Simulation summary

crystal; space group; case; functional; remark; substitution energy E_sub [eV]
V₄ZnGeC₂; P6̄m2; N at the C position, substitution level 1/8; rVV10; doubtful: it includes the strain energy of another functional's geometry; -1.2
ordered Hf₀.₅Ti₁.₅AlC; P3m1; Mg at the Ti position (site 3 of 3), substitution level 1/12; r²SCAN+SOC; -; 2.4
Si3C2Sn; P3m1; B substituting for C (site 2 of 4), 1 in 12; MACE-MPA-0 (machine-learned potential); -; -0.1
Y2PtZn5; P21/m; Au substituting for Zn (9-fold site), 1 in 20; PBEsol; -; -0.4